Calculated properties

hexagonal Laves phase HfFe2 (10-10) surface, 8.4 Å film by r2SCAN+rVV10 -> work function 4.02 eV
CaCuGa2Sn [C2, #5] by r2SCAN -> lattice constant a 6.053 Å, lattice constant b 11.25 Å, lattice constant c 4.270 Å, density 5.870 g/cm³, mean distance to the nearest neighbour 2.687 Å, mean distance from Sn to its 5 nearest neighbours 2.685 Å
HfNi2B2 (100) surface [I4/mmm, #139], 5.1 Å film by r2SCAN -> work function 4.46 eV
ZrPd7As2 [I4/mmm, #139] by OFR2 -> density of states within about 0.4 eV of the Fermi level 0.438 states/eV per atom
In4GaAsSb4 [R3m], neutral As interstitial, 30-atom cell, from the pure elements by r2SCAN+SOC (remark: doubtful: it includes the strain energy of another functional's geometry) -> formation energy 2.19 eV
TaNb3P4 [P1], neutral Nb vacancy (site 3 of 4), 32-atom cell by HSE06 -> computed gap between filled and empty levels 0.000 eV
Ti2MoAl, (110) film, about 14 Å thick, with W for the outermost Ti by mBEEF -> work function 5.03 eV
Cr3Rh4 (100) surface [C2/m, #12], 8.2 Å film by PBEsol (remark: doubtful) -> computed band gap 0.00 eV
CaIrP [P2_13, #198], gold substituting for iridium, 1 in 8 by AM05 -> density of states within about 0.4 eV of the Fermi level 0.316 states/eV per atom
BaV3O8 [P2_1/m, #11] by HISS -> computed gap between filled and empty levels 3.921 eV, largest spin moment on one atom 0.785 μB
RuIr2Co2, (0001) film, about 10 Å thick (on the ordered crystal's own axes), with Ag for the outermost Ir by PBEsol+SOC -> computed band gap 0.00 eV
TiNbMo6 [Amm2] by r2SCAN -> lattice constant a 4.482 Å, lattice constant b 6.331 Å, lattice constant c 8.934 Å
Ti7VSi8 [Pmmm, #47], manganese substituting for titanium (site 5 of 5), 1 in 14 by optB86b-vdW -> density of states within about 0.4 eV of the Fermi level 0.669 states/eV per atom, spin polarisation near the Fermi level 0.40 %, net spin moment of the cell 2.874 μB, largest spin moment on one atom 2.465 μB
Zr3ZnIn2 [P4/mmm, #123], silver substituting for indium, 1 in 18 by PBEsol -> density of states within about 0.4 eV of the Fermi level 0.778 states/eV per atom
V3Mn4Si [R-3m], As substituting for Si, 1 in 4 by r2SCAN+rVV10 (remark: doubtful) -> density of states within about 0.4 eV of the Fermi level 0.394 states/eV per atom, spin polarisation near the Fermi level -70.09 %, net spin moment of the cell 3.322 μB, largest spin moment on one atom 1.257 μB
Fr2PtTe2 [Immm, #71], neutral platinum vacancy defect, 35-atom cell by PBEsol (remark: doubtful: the moment doesn't fit the electron count, so bands are partly filled on this k-mesh) -> computed widest gap near the Fermi level 0.672 eV, computed gap between filled and empty levels 0.000 eV